First-principles data

With r2SCAN on HSE06 geometries, we obtain for the Va<sub>N</sub>-B<sub>N</sub> associate in hexagonal boron nitride (at the measured lattice, charge 0, spin 1/2, about Cs symmetry, nucleus: B with 2 N at 1.39 to 1.40 Å, 2.71 Å from the atom with the most spin) a ¹¹B quadrupolar coupling constant C<sub>Q</sub> of -4.51 MHz and a Voronoi spin population of the atom of -0.007 electrons.